MnFe2 (space group P-3m1) was studied in PBE (remark: doubtful: the pseudopotential, basis or grid may have caused an error; without LO-TO splitting), where its highest Γ-point phonon frequency equals 309 cm^-1.